DFT results

Crystal; Space group; Case; Method; Remark; Mean Fermi velocity v_F [×10⁵ m/s]
L12 PdCu3; Pm-3m; r2SCAN lattice parameters and atomic positions; HSE06; -; 11.1
tantalum rhodium silicide (TaRhSi); Pnma; r2SCAN-optimized geometry with lattice parameters b < a < c; LAK; -; 3.30
yttrium rhodium carbide (YRh3C); Pm-3m; r2SCAN lattice parameters and atomic positions; HSE06; -; 6.34
intermetallic Y3Ag3Ga8; Immm; r2SCAN-relaxed structure, a < b < c; LAK; -; 5.96
Y2Ni12P7; P-6; r2SCAN structure; r2SCAN; -; 2.13
scandium ruthenium phosphide (ScRuP); P-62m; r2SCAN lattice parameters and atomic positions; PBEsol; -; 5.61
CsCl-type LuHg; -; r2SCAN lattice parameters and atomic positions; HSE06; -; 8.85
lutetium silicide (Lu5Si3); P63/mcm; r2SCAN lattice parameters and atomic positions; PBEsol; -; 3.14
pyrite-type PdSb2; -; r2SCAN lattice parameters and atomic positions; LAK; -; 5.23
NiAs-type ScTe; P63/mmc; r2SCAN structure; r2SCAN + SOC; without dispersion, so weakly bound layers or chains may lie too far apart; 3.97
intermetallic Ba2Cd3Bi4; Cmce; r2SCAN-relaxed structure, a < c < b; LAK; without dispersion, so weakly bound layers or chains may lie too far apart; 6.50
intermetallic KAu4Sn2; I-4c2; r2SCAN lattice parameters and atomic positions; LAK; -; 8.57
InTe; Fm-3m; r2SCAN structure; r2SCAN; without dispersion, so weakly bound layers or chains may lie too far apart; 10.8
zirconium titanium telluride (ZrTiTe4); P2/m; structure optimized with r2SCAN, axes chosen so that a > c > b; PBEsol; without dispersion, so weakly bound layers or chains may lie too far apart; 4.22
intermetallic La2Ni2In; P4/mbm; r2SCAN lattice parameters and atomic positions; HSE06; -; 4.96
intermetallic MgGa2; Pbam; relaxed using the r2SCAN functional, c the shortest axis and b the longest; HSE06; -; 9.09
BaPd2As2; I4/mmm; r2SCAN structure; HSE06; -; 7.87
In3S4; Fd-3m; r2SCAN structure; LAK; -; 6.06
BaCuAs; P63/mmc; r2SCAN structure; PBEsol; "without dispersion, so weakly bound layers or chains may lie too far apart; it has a gap, or nearly one, in some functional, so may be no metal"; 4.23
Zr5Sb3S; P63/mcm; r2SCAN structure; HSE06; -; 4.55
intermetallic Mg3Cd; P63/mmc; r2SCAN lattice parameters and atomic positions; r2SCAN; -; 10.5
platinum zinc arsenide (Pt5ZnAs); P4/mmm; r2SCAN lattice parameters and atomic positions; r2SCAN; -; 5.64
yttrium nickel boride (YNi4B); P6/mmm; r2SCAN lattice parameters and atomic positions; LAK; -; 4.30
cubic Laves phase HfW2; -; r2SCAN lattice parameters and atomic positions; HSE06; -; 8.08